Calculated properties

We ran HSE on TcGaLaSrO<sub>6</sub> [P-43m] and found that its magnetic moment is 0.15 μB/atom.
We ran HSE on Cs<sub>2</sub>Na<sub>2</sub>Tc<sub>2</sub>O<sub>11</sub>P<sub>2</sub> [P-1] and found that its magnetic moment is 0.00 μB/atom.
We ran r²SCAN on Sc<sub>2</sub>Ba<sub>3</sub>P<sub>4</sub> [Pnma] and found that its magnetic moment is 0.00 μB/atom.
When Ta<sub>3</sub>TiMnLi<sub>4</sub>S<sub>9</sub> [R3m] is calculated with r2SCAN+rVV10, the magnetic moment is 0.00 μB/atom.
We ran r2SCAN+U on Fe<sub>2</sub>O<sub>5</sub>As [C2/c] and found that its magnetic moment is 0.00 μB/atom.
We ran r2SCAN+rVV10 on Sr<sub>5</sub>P<sub>2</sub>O<sub>2</sub> [Ima2] and found that its magnetic moment is 0.00 μB/atom.
We ran r2SCAN+rVV10 on SiAs2Se7 [P2/c] and found that its magnetic moment is 0.00 μB/atom.
When Ga<sub>2</sub>BiO<sub>5</sub> [P2<sub>1</sub>/c] is calculated with r2SCAN+rVV10, the magnetic moment is 0.00 μB/atom.
We ran r²SCAN on Fe<sub>2</sub>SbTe [P-6m2] and found that its magnetic moment is 0.00 μB/atom.
We ran r²SCAN on AlMgH<sub>5</sub> [P2<sub>1</sub>/c] and found that its magnetic moment is 0.00 μB/atom.
We ran r²SCAN on Al [Fd-3m] and found that its magnetic moment is 0.00 μB/atom.
We ran r2SCAN+U on NiSr<sub>3</sub>O<sub>5</sub> [P4/mmm] and found that its magnetic moment is 0.00 μB/atom.
When Hf<sub>3</sub>YN<sub>3</sub> [R-3m] is calculated with r²SCAN, the magnetic moment is 0.00 μB/atom.
When Ga<sub>2</sub>Si<sub>2</sub>O<sub>7</sub> [P-1] is calculated with r²SCAN, the magnetic moment is 0.00 μB/atom.
We ran r²SCAN on CaNiMn4N4 [P21/m] (remark: the magnetic order is undecided) and found that its magnetic moment is 0.06 μB/atom.
When AgAs<sub>2</sub>P [I-42d] is calculated with r2SCAN+rVV10, the magnetic moment is 0.00 μB/atom.